Calculated properties

r2SCAN+D3(BJ)-ATM predicts that BiSbOSe2 (space group Cmc21) (remark: doubtful: it includes the strain energy of another functional's geometry) has an energy of mixing from Bi2OSe2 and Sb2OSe2 in the Cmc21 structure of 23.89 meV/atom.